DFT results

Ru₃Co (P-6m2, hexagonal); DFT-r2SCAN; crystallographic density D_x: 11.62 g cm⁻³; E_compound − E_competing phases: 108 meV/atom; cohesive energy: 5.80 eV per atom; Fermi-level density of states: 0.81 per eV per atom
CaZr(BO3)2 (R-3); an independent-particle absorption spectrum (r²SCAN, shifted to HSE06's gap); calculated blueshift of the optical absorption onset from the electronic band gap: 0.04 eV; birefringence at 589 nm: 0.072; refractive index n (λ = 589 nm): 1.79
Zn₂MgSe₃ (Cmc2₁, orthorhombic), temperature: 600, bands: hse06, carriers: electrons, doping: 19; AMSET without the carriers' screening of phonons (r²SCAN's bands fitted to HSE06's, with spin-orbit coupling); n-type Seebeck coefficient S (10¹⁹ cm⁻³, 600 K, AMSET): -173 μV K⁻¹; n-type PF_max at 600 K calculated with AMSET: 3.8 μW/(cm K²); (S²σ)_max along the best-performing axis (n-type, T = 600 K, AMSET): 4.2 μW/(cm K²); AMSET peak σS² along the most favourable axis divided by σS² along the least favourable axis at equal n-type doping and 600 K: 1.1; peak dimensionless figure of merit for electron carriers at 600 K with an assumed phonon thermal conductivity κ_ph: 0.19
InCu₄Lu (10-11) surface (P6₃mc, hexagonal); DFT-r2SCAN; surface energy: 1.63 J/m²
AlBa₃P₃ (Cmce, orthorhombic); r²SCAN+rVV10; formation energy: -1.25 eV per atom
Co2SiO4 (Pnma), (100) surface; DFT-r2SCAN; surface energy: 0.88 J/m²
pabstite (SnBaSi₃O₉); DFT-r2SCAN; B_0: 119 GPa
Au₂Pd₂Ca₇ (Imm2, orthorhombic); isotropic Eliashberg theory in r²SCAN; r2SCAN superconducting transition temperature from isotropic Eliashberg theory: 0.0 K